compound & symmetry & theory & remark & heat of formation [eV/atom] & experiment \\
\hline
ordered Sr2Ta0.5Nb0.5NO3 & Amm2 & SevenNet-0+D3(BJ) (machine-learned potential) & - & -2.59 & - \\
GaAs & Cmcm & GGA-PBEsol & - & -0.07 & GaAs (F-43m): formation enthalpy = -17 kcal/mol, or -0.369 eV/atom (298 K) \\
MgTiCu4 & F-43m & PET-OMAD-S (machine-learned potential) & - & -0.09 & - \\
HfZr3Si2C6 & P3m1 & r²SCAN & - & -0.23 & - \\
Ru4NiSi5 & C2/m & r²SCAN & - & -0.50 & - \\
Hf2FeSi2 & C2/m & GGA-PBEsol & - & -0.89 & - \\
TlPbBr3 & Pnma & SCAN+rVV10 & doubtful: it includes the strain energy of another functional's geometry & -1.12 & - \\
Ta5VRhSb & Pmm2 & SevenNet-l3i5 (machine-learned potential) & - & -0.17 & - \\